non-crystalline In–Ga–Zn oxide with [In]:[Ga]:[Zn] = 10:1:1, In atom (bonded to 6 O; to 5 O without the defect; 3.48 Å from the defect) at an O vacancy with one H 2.3 Å away (charge -1; as H on metal; the missing O was bonded to 3 In; the metals nearest to the vacant site are In at 1.5 Å, In at 1.9 Å, In at 2.3 Å, In at 3.1 Å and In at 3.5 Å); HSE06 on r2SCAN geometries (remark: such values missed their lab check, which had only other elements; a learned potential made the glass; it may ionize in a larger cell; metals trap two of the electrons, and in HSE06 such forms are almost never as stable as charge +1); ¹¹⁵In quadrupolar coupling constant C_Q 308 MHz
indium gallium oxide (amorphous, 3 In per 1 Ga), In atom (bonded to 5 O at 2.07 to 2.13 Å), defect-free, melt-quenched sample 6; DFT (r2SCAN) (remark: such values missed their lab check, which had only other elements; a learned potential made the glass); ¹¹⁵In quadrupolar coupling constant C_Q 236 MHz; asymmetry parameter of the nuclear quadrupole interaction 0.76
indium zinc oxide (amorphous, 1 In per 2 Zn), In atom (bonded to 5 O; 3.61 Å from the defect) at an O vacancy (charge +2; the missing O was bonded to 2 In and 2 Zn; nearest metals Zn at 2.2 Å, In at 2.5 Å, In at 2.6 Å, Zn at 2.7 Å and Zn at 3.1 Å); HSE06 on r2SCAN geometries (remark: such values missed their lab check, which had only other elements; a learned potential made the glass); ¹¹⁵In quadrupolar coupling constant C_Q -82 MHz
indium zinc oxide (amorphous, 1 In per 1 Zn), In atom (with a share of the trapped electrons; neighbours O at 2.13, 2.17, 2.19 and 2.45 Å; nearest metal Zn at 2.73 Å; 1.84 Å from the defect) at an O vacancy (charge 0; the missing O was bonded to 2 In and 2 Zn; nearest metals Zn at 1.7 Å, In at 1.8 Å, In at 2.1 Å, Zn at 2.3 Å and Zn at 3.0 Å); LAK on r2SCAN geometries (remark: such values missed their lab check, which had only other elements; a learned potential made the glass); ¹¹⁵In quadrupolar coupling constant C_Q -282 MHz; asymmetry parameter of the nuclear quadrupole interaction 0.30
indium gallium oxide (amorphous, 1 In per 1 Ga), In atom (bonded to 5 O at 2.12 to 2.22 Å), defect-free, melt-quenched sample 5; HSE06 on r2SCAN geometries (remark: such values missed their lab check, which had only other elements; a learned potential made the glass); ¹¹⁵In quadrupolar coupling constant C_Q 211 MHz
amorphous In-Ga-Zn oxide (In:Ga:Zn = 2:1:1), In atom (bonded to 5 O; 3.14 Å from the defect) at an O vacancy with one H 3.7 Å away (charge -1; as H on metal; the missing O was bonded to 1 In, 1 Ga and 1 Zn; the metals nearest to the vacant site are In at 2.2 Å, In at 2.6 Å, Ga at 3.3 Å, Zn at 3.6 Å and Ga at 3.8 Å); LAK on r2SCAN geometries (remark: such values missed their lab check, which had only other elements; a learned potential made the glass; it may ionize in a larger cell; metals trap two of the electrons, and in HSE06 such forms are almost never as stable as charge +1; includes a lasting rearrangement of the glass); ¹¹⁵In quadrupolar coupling constant C_Q 302 MHz
amorphous In-Ga-Zn oxide (In:Ga:Zn = 3:1:2), In atom (with a share of the trapped electrons; neighbours O at 2.13, 2.14, 2.19 and 2.24 Å; nearest metal In at 2.78 Å; 2.05 Å from the defect) at an O vacancy (charge 0; the missing O was bonded to 3 In and 1 Ga; nearest metals In at 1.9 Å, In at 2.1 Å, In at 2.3 Å, Ga at 2.9 Å and Zn at 3.3 Å); DFT (r2SCAN) (remark: such values missed their lab check, which had only other elements; a learned potential made the glass); ¹¹⁵In quadrupolar coupling constant C_Q -160 MHz; asymmetry parameter of the nuclear quadrupole interaction 0.53
indium zinc oxide (amorphous, 5 In per 1 Zn), In atom (bonded to 6 O; 3.73 Å from the defect) at an O vacancy holding two H (charge 0; as two H on metals; the missing O was bonded to 3 In; nearest metals In at 1.8 Å, In at 2.3 Å, In at 2.4 Å, In at 3.1 Å and In at 3.3 Å); DFT (r2SCAN) (remark: such values missed their lab check, which had only other elements; a learned potential made the glass); ¹¹⁵In quadrupolar coupling constant C_Q 134 MHz; asymmetry parameter of the nuclear quadrupole interaction 0.76
non-crystalline In–Ga–Zn oxide with [In]:[Ga]:[Zn] = 2:1:3, In atom (bonded to 6 O; 3.15 Å from the defect) (the lower in coupling of 2 such) at interstitial H (charge -1; as a hydroxyl; nearest metals Zn at 2.5 Å, In at 2.7 Å, Zn at 2.7 Å, Zn at 2.8 Å and In at 3.1 Å); LAK on r2SCAN geometries (remark: such values missed their lab check, which had only other elements; a learned potential made the glass; metals trap two of the electrons, and in HSE06 such forms are almost never as stable as charge +1; includes a lasting rearrangement of the glass); ¹¹⁵In quadrupolar coupling constant C_Q 125 MHz
non-crystalline In–Ga–Zn oxide with [In]:[Ga]:[Zn] = 2:3:1, In atom (bonded to 6 O; 2.34 Å from the defect) at interstitial H (charge -1; as a hydroxyl; nearest metals In at 2.3 Å, Ga at 2.5 Å, Ga at 2.6 Å, Ga at 2.7 Å and Zn at 3.0 Å); LAK on r2SCAN geometries (remark: such values missed their lab check, which had only other elements; a learned potential made the glass; metals trap two of the electrons, and in HSE06 such forms are almost never as stable as charge +1; includes a lasting rearrangement of the glass); ¹¹⁵In quadrupolar coupling constant C_Q 115 MHz
amorphous In-Ga-Zn oxide (In:Ga:Zn = 1:3:6), In atom (with a share of the trapped electrons; neighbours O at 2.18, 2.19, 2.22 and 2.41 Å; nearest metal Zn at 2.59 Å; 2.67 Å from the defect) at interstitial H (charge -1; as a hydroxyl; nearest metals Zn at 2.4 Å, Zn at 2.4 Å, Ga at 2.6 Å, In at 2.7 Å and Ga at 3.0 Å); HSE06 on r2SCAN geometries (remark: such values missed their lab check, which had only other elements; a learned potential made the glass; metals trap two of the electrons, and in HSE06 such forms are almost never as stable as charge +1; includes a lasting rearrangement of the glass); ¹¹⁵In quadrupolar coupling constant C_Q -399 MHz; asymmetry parameter of the nuclear quadrupole interaction 0.29
non-crystalline In–Ga–Zn oxide with [In]:[Ga]:[Zn] = 1:3:2, In atom (bonded to 5 O; 3.59 Å from the defect) at interstitial H (charge -1; as a hydroxyl; nearest metals Ga at 2.4 Å, Zn at 2.4 Å, In at 2.7 Å, Ga at 3.0 Å and Ga at 3.0 Å); DFT (r2SCAN) (remark: such values missed their lab check, which had only other elements; a learned potential made the glass; metals trap two of the electrons, and in HSE06 such forms are almost never as stable as charge +1; the sign means little, as η is near 1); ¹¹⁵In quadrupolar coupling constant C_Q -224 MHz; asymmetry parameter of the nuclear quadrupole interaction 0.95
non-crystalline In–Ga–Zn oxide with [In]:[Ga]:[Zn] = 3:1:1, In atom (bonded to 5 O; 3.06 Å from the defect) at interstitial H (charge -1; as H on metal; nearest metals Zn at 1.6 Å, Ga at 1.8 Å, In at 3.1 Å, In at 3.3 Å and In at 3.3 Å); LAK on r2SCAN geometries (remark: such values missed their lab check, which had only other elements; a learned potential made the glass; usually not the lowest form at this charge); ¹¹⁵In quadrupolar coupling constant C_Q 229 MHz
amorphous-phase In2O3, In atom (bonded to 5 O; 3.43 Å from the defect) at an O vacancy (charge 0; the missing O was bonded to 4 In; nearest metals In at 2.0 Å, In at 2.2 Å, In at 2.5 Å, In at 2.5 Å and In at 3.4 Å); LAK on r2SCAN geometries (remark: such values missed their lab check, which had only other elements; a learned potential made the glass; it may ionize in a larger cell); ¹¹⁵In quadrupolar coupling constant C_Q 259 MHz
indium zinc oxide (amorphous, 1 In per 3 Zn), In atom (bonded to 4 O and 1 H; to 5 O without the defect; 2.09 Å from the defect) at an O vacancy holding one H (charge +1; as H on metal; the missing O was bonded to 3 In and 1 Zn; nearest metals In at 2.0 Å, In at 2.3 Å, Zn at 2.6 Å, In at 2.7 Å and In at 3.6 Å); HSE06 on r2SCAN geometries (remark: such values missed their lab check, which had only other elements; a learned potential made the glass); ¹¹⁵In quadrupolar coupling constant C_Q 396 MHz
non-crystalline In–Ga–Zn oxide with [In]:[Ga]:[Zn] = 2:1:2, In atom (bonded to 6 O; 3.58 Å from the defect) at interstitial H (charge -1; as H on metal; nearest metals Zn at 1.7 Å, Ga at 2.0 Å, Zn at 2.0 Å, Ga at 3.1 Å and Zn at 3.2 Å); DFT (r2SCAN) (remark: such values missed their lab check, which had only other elements; a learned potential made the glass; usually not the lowest form at this charge); ¹¹⁵In quadrupolar coupling constant C_Q -272 MHz; asymmetry parameter of the nuclear quadrupole interaction 0.56
amorphous In-Zn oxide (In:Zn = 2:1), In atom (with a share of the trapped electrons; neighbours O at 2.12, 2.15, 2.18 and 2.20 Å; nearest metal In at 2.77 Å; 4.55 Å from the defect) at interstitial H (charge -1; as a hydroxyl; nearest metals In at 2.5 Å, Zn at 2.5 Å, In at 2.6 Å, In at 2.7 Å and In at 3.0 Å); LAK on r2SCAN geometries (remark: such values missed their lab check, which had only other elements; a learned potential made the glass; it may ionize in a larger cell; metals trap two of the electrons, and in HSE06 such forms are almost never as stable as charge +1); ¹¹⁵In quadrupolar coupling constant C_Q -162 MHz; asymmetry parameter of the nuclear quadrupole interaction 0.56
non-crystalline In–Ga–Zn oxide with [In]:[Ga]:[Zn] = 4:1:1, In atom (bonded to 6 O; 2.75 Å from the defect) at interstitial H (charge -1; as a hydroxyl; nearest metals In at 2.5 Å, In at 2.7 Å, In at 2.8 Å, In at 3.2 Å and In at 3.3 Å); LAK on r2SCAN geometries (remark: such values missed their lab check, which had only other elements; a learned potential made the glass; metals trap two of the electrons, and in HSE06 such forms are almost never as stable as charge +1; includes a lasting rearrangement of the glass); ¹¹⁵In quadrupolar coupling constant C_Q 214 MHz
non-crystalline In–Ga–Zn oxide with [In]:[Ga]:[Zn] = 1:2:1, In atom (bonded to 6 O at 2.06 to 2.59 Å), defect-free, melt-quenched sample 8; DFT (r2SCAN) (remark: such values missed their lab check, which had only other elements; a learned potential made the glass); ¹¹⁵In quadrupolar coupling constant C_Q 210 MHz; asymmetry parameter of the nuclear quadrupole interaction 0.58
indium gallium oxide (amorphous, 1 In per 2 Ga), In atom (bonded to 5 O at 2.07 to 2.28 Å), defect-free, melt-quenched sample 3; HSE06 on r2SCAN geometries (remark: such values missed their lab check, which had only other elements; a learned potential made the glass); ¹¹⁵In quadrupolar coupling constant C_Q 345 MHz
non-crystalline In–Ga–Zn oxide with [In]:[Ga]:[Zn] = 5:1:6, In atom (bonded to 5 O; to 6 O without the defect; 2.47 Å from the defect) at an O vacancy holding one H (charge +1; as H on metal; the missing O was bonded to 2 In and 2 Zn; nearest metals Zn at 1.7 Å, In at 2.0 Å, In at 2.6 Å, Zn at 2.8 Å and Zn at 3.0 Å); LAK on r2SCAN geometries (remark: such values missed their lab check, which had only other elements; a learned potential made the glass); ¹¹⁵In quadrupolar coupling constant C_Q 218 MHz
amorphous-phase InGaZnO4, In atom (bonded to 6 O; 3.92 Å from the defect) at an O vacancy (charge +2; the missing O was bonded to 1 In, 1 Ga and 2 Zn; nearest metals Zn at 1.9 Å, Ga at 2.0 Å, Zn at 2.4 Å, In at 2.5 Å and Ga at 3.2 Å); LAK on r2SCAN geometries (remark: such values missed their lab check, which had only other elements; a learned potential made the glass); ¹¹⁵In quadrupolar coupling constant C_Q -126 MHz